{"compound": "periclase (MgO)", "system": "H in an interstitial position neighboring a vacancy on the Mg sublattice (H_i–V_Mg), charge -1, C4v symmetry, atom: the defect's H, with 1 O as neighbours", "method": "r²SCAN", "distance H···O (to the nearest acceptor that the O-H faces) [Å]": 2.44, "distance O···O (to the nearest acceptor that the O-H faces) [Å]": 2.99, "angle O-H···O (to the nearest acceptor that the O-H faces) [degrees]": 115}